Calculated properties

[DFT-PBE] BiMoN3, C-for-N substitution (1-fold site) in a sheet, 6.67% C-doped (remark: doubtful): density of states within about 0.4 eV of the Fermi energy = 0.373 states/eV per atom
[DFT-PBEsol] ordered BeIr2Ga0.5Al0.5 [R-3m, No. 166]: density of states within about 0.4 eV of the Fermi energy = 0.328 states/eV per atom
[DFT-PBEsol] PdPtGe2 [Pmc21]: density of states within about 0.4 eV of the Fermi energy = 0.283 states/eV per atom
[DFT-PBEsol] rock salt ZrN [Fm-3m, No. 225], neutral N monovacancy, 32-atom host supercell: density of states within about 0.4 eV of the Fermi energy = 0.348 states/eV per atom
[AM05] WMo3N4 [P-6m2], C substituting for N (next to 3 Mo and 3 W), 1 in 16: density of states within about 0.4 eV of the Fermi energy = 0.373 states/eV per atom
[revPBE] Mn2PtNi [Cmmm, No. 65]: density of states within about 0.4 eV of the Fermi energy = 0.629 states/eV per atom, spin polarisation in the vicinity of the Fermi level = -19.25 %, highest spin moment of any atom = 3.606 μ_B
[DFT-PBEsol] HfNiSi4 [C2/m, No. 12]: density of states within about 0.4 eV of the Fermi energy = 0.316 states/eV per atom
[DFT-PBE] TaW2Mo2N5 [P3m1], neutral Mo vacancy (site 1 of 2), 40-atom cell: density of states within about 0.4 eV of the Fermi energy = 0.443 states/eV per atom
[DFT-PBE] W3ReO12 [P4/mmm, No. 123] (remark: doubtful): density of states within about 0.4 eV of the Fermi energy = 0.116 states/eV per atom
[r2SCAN+D3(BJ)] lautite (CuAsS) [Pnma, No. 62]: density of states within about 0.4 eV of the Fermi energy = 0.078 states/eV per atom
[DFT-PBE] HfCoNiSi2 [I-4m2, No. 119]: density of states within about 0.4 eV of the Fermi energy = 0.662 states/eV per atom
[DFT (LDA)] ordered W0.375Mo0.625N [Pm, No. 6], neutral W on the Mo site (site 2 of 5), 32-atom host supercell: density of states within about 0.4 eV of the Fermi energy = 0.386 states/eV per atom
[DFT-PBE] CoPtGeSi [P4mm] (remark: doubtful): density of states within about 0.4 eV of the Fermi energy = 0.540 states/eV per atom
[GFN1-xTB (tight binding)] TiMo2NbS8 [P3m1, No. 156]: density of states within about 0.4 eV of the Fermi energy = 0.440 states/eV per atom
[DFT-PBE] ordered W0.5Mo0.5N [Pmm2, No. 25], neutral N monovacancy (next to 2 Mo and 4 W), 32-atom host supercell: density of states within about 0.4 eV of the Fermi energy = 0.476 states/eV per atom
[DFT-PBEsol] Zr3CN2 [I4/mmm, No. 139], Cl-for-N substitution, substitution level 1/10: density of states within about 0.4 eV of the Fermi energy = 0.272 states/eV per atom
[DFT-PBEsol] BaIr2P2 [I4/mmm, No. 139], Se-for-P substitution, substitution level 1/10: density of states within about 0.4 eV of the Fermi energy = 0.416 states/eV per atom
[DFT-PBE] alpha-WSi2, Ga-for-Si substitution, 5.56% Ga-doped (remark: doubtful): density of states within about 0.4 eV of the Fermi energy = 0.169 states/eV per atom
[DFT-PBEsol] HfNbCN [P-6m2], neutral Hf vacancy, 32-atom cell: density of states within about 0.4 eV of the Fermi energy = 0.260 states/eV per atom
[DFT-PBE] MoRu [P-6m2, No. 187], neutral Mo on the Ru site, 36-atom host supercell: density of states within about 0.4 eV of the Fermi energy = 1.017 states/eV per atom
[DFT-PBE] L21 LuAu2In, Al-for-In substitution, 12.5% Al-doped: density of states within about 0.4 eV of the Fermi energy = 0.368 states/eV per atom
[LAK] Cu3Sn2Bi [P-3m1, No. 164]: density of states within about 0.4 eV of the Fermi energy = 0.388 states/eV per atom
[DFT-PBEsol] ordered Zr0.75Ti0.25C [Pm-3m, No. 221], neutral Ti monovacancy, 32-atom host supercell: density of states within about 0.4 eV of the Fermi energy = 0.292 states/eV per atom
[DFT-r2SCAN] HfTi2N3 [P-3m1, No. 164] (remark: doubtful: the k-mesh, or the interpolation on it, may be too coarse): density of states within about 0.4 eV of the Fermi energy = 0.368 states/eV per atom
[DFT-PBEsol] HfTaC2 [P4/mmm], neutral C vacancy (next to 2 Hf and 4 Ta), 32-atom cell: density of states within about 0.4 eV of the Fermi energy = 0.243 states/eV per atom
[DFT-PBEsol] Rh3Bi2S2 [C2/m, No. 12], Sn-for-Bi substitution (site 1 of 2), 12.5% Sn-doped: density of states within about 0.4 eV of the Fermi energy = 0.496 states/eV per atom
[DFT-PBEsol] RbAgF3 [I4/mcm], Cs substituting for Rb, 1 in 6: density of states within about 0.4 eV of the Fermi energy = 0.264 states/eV per atom
[DFT (LDA)] NbMoN2 [P-6m2, No. 187], W-for-Mo substitution, substitution level 1/9: density of states within about 0.4 eV of the Fermi energy = 0.559 states/eV per atom
[r2SCAN+rVV10] C14 HfCr2: density of states within about 0.4 eV of the Fermi energy = 0.744 states/eV per atom
[PBE+D3(BJ)] ReW3S4Se4 [R3m] (remark: doubtful): density of states within about 0.4 eV of the Fermi energy = 0.292 states/eV per atom
[DFT-PBEsol] ordered Ta0.5Nb0.5As0.5P0.5 [Imm2, No. 44], Ge-for-As substitution, substitution level 1/9: density of states within about 0.4 eV of the Fermi energy = 0.248 states/eV per atom
[DFT-PBE] HfTaNbC3 [P3m1, No. 156], Zr-for-Nb substitution, substitution level 1/4: density of states within about 0.4 eV of the Fermi energy = 0.283 states/eV per atom